Computed values

formula; symmetry; system; theory; result
AlCo₂Mn; No. 225; -; PBEsol+DMFT; "largest screened d-shell local moment in the paramagnetic phase 3.235 μ_B; largest equal-time local magnetic moment of any d shell 3.458 μ_B"
PdK₂S₂; No. 71; -; PBEsol+DMFT; "largest screened d-shell local moment in the paramagnetic phase 0.000 μ_B; largest equal-time local magnetic moment of any d shell 0.763 μ_B"
AlPt₂V; No. 225; -; PBEsol+DMFT; "largest screened d-shell local moment in the paramagnetic phase 2.011 μ_B; largest equal-time local magnetic moment of any d shell 2.553 μ_B"
CrCo2; Immm; -; PBEsol+DMFT; "largest screened d-shell local moment in the paramagnetic phase 0.325 μ_B; largest equal-time local magnetic moment of any d shell 2.028 μ_B; m*/m_band 1.571"
GaRhCa₂N; No. 123; -; PBEsol+DMFT; "largest screened d-shell local moment in the paramagnetic phase 0.050 μ_B; largest equal-time local magnetic moment of any d shell 1.213 μ_B; m*/m_band 1.044"
SnNbSeTe₃; No. 156; -; PBEsol+DMFT; "largest screened d-shell local moment in the paramagnetic phase 0.316 μ_B; largest equal-time local magnetic moment of any d shell 1.740 μ_B; m*/m_band 1.123"
TiZr₂HfN₄; No. 25; -; PBEsol+DMFT; "largest screened d-shell local moment in the paramagnetic phase 0.154 μ_B; largest equal-time local magnetic moment of any d shell 1.439 μ_B; m*/m_band 1.105"
rhombohedral FeLaO₃; -; -; PBEsol+DMFT; "largest screened d-shell local moment in the paramagnetic phase 4.638 μ_B; largest equal-time local magnetic moment of any d shell 4.671 μ_B"
Ti3IrAgIn3; P-6; -; PBEsol+DMFT; "largest screened d-shell local moment in the paramagnetic phase 0.234 μ_B; largest equal-time local magnetic moment of any d shell 1.648 μ_B; m*/m_band 1.202"
Al₅Ti; No. 8; -; PBEsol+DMFT; "largest screened d-shell local moment in the paramagnetic phase 0.178 μ_B; largest equal-time local magnetic moment of any d shell 1.671 μ_B; m*/m_band 1.100"
LaFe2C2; I4/mmm; +1.5% biaxial strain in the (001) plane; PBEsol+DMFT; "largest screened d-shell local moment in the paramagnetic phase 0.146 μ_B; largest equal-time local magnetic moment of any d shell 1.713 μ_B; m*/m_band 1.226"
AlZnRh₂; No. 225; -1% [001] uniaxial strain; PBEsol+DMFT; "largest screened d-shell local moment in the paramagnetic phase 0.040 μ_B; largest equal-time local magnetic moment of any d shell 1.098 μ_B; m*/m_band 1.103"
NiPtF6; R-3; -1.5% biaxial strain in the (10-10) plane; PBEsol+DMFT; "largest screened d-shell local moment in the paramagnetic phase 1.915 μ_B; largest equal-time local magnetic moment of any d shell 1.940 μ_B"
3R-MoS₂; -; -; PBEsol+DMFT; "largest screened d-shell local moment in the paramagnetic phase 0.032 μ_B; largest equal-time local magnetic moment of any d shell 1.726 μ_B"
NiPtIr₂; No. 47; -; PBEsol+DMFT; "largest screened d-shell local moment in the paramagnetic phase 0.155 μ_B; largest equal-time local magnetic moment of any d shell 1.063 μ_B; m*/m_band 1.178"
RhPd; P-3m1; -; PBEsol+DMFT; "largest screened d-shell local moment in the paramagnetic phase 0.244 μ_B; largest equal-time local magnetic moment of any d shell 1.342 μ_B; m*/m_band 1.270"